Crystal	Symmetry	Method	Formation enthalpy [eV per atom]	experimental value
Ga(OH)2Cl	P1, no. 1	r²SCAN	-1.40	-
HfZr3Sn4O12	Pc, no. 7	r²SCAN	-2.78	-
FePd5	Cmmm, no. 65	r²SCAN	-0.14	-
Mo3Sb4Te3	Im-3m, no. 229	r2SCAN+rVV10	-0.12	-
NaLaMg4Zn12N12	P312	r2SCANh	-0.34	-
Sr5Bi2Te2	R3	r2SCAN+rVV10	-1.51	-
Ti5Re3OsPd	P4/mmm	r²SCAN	-0.59	-
Ce3ThO8	Pm-3m	r²SCAN	-3.83	-
Ni5GeB2	I4/mcm	r²SCAN	-0.25	-
potassium molybdate(VI) (K2MoO4)	Fd-3m, no. 227	r2SCAN+U+rVV10	-2.15	K2MoO4 (C2/m): formation enthalpy -1498.7 kJ/mol (298 K)
rubidium perchlorate (RbClO4)	P63mc, no. 186	r2SCAN+rVV10	-0.71	RbClO4 (Pnma): formation enthalpy -434.7 kJ/mol (298 K)
NaNpO4	Cmmm	r²SCAN	-2.54	-
SiN	Cmc21	r²SCAN	-0.98	-
Pd3Se2	R32, no. 155	r²SCAN	-0.31	-
BaNd2Ir2H12Te	C2/m, no. 12	r²SCAN	-0.72	-
RaBa3O4	Pm-3m, no. 221	LDA	-2.76	-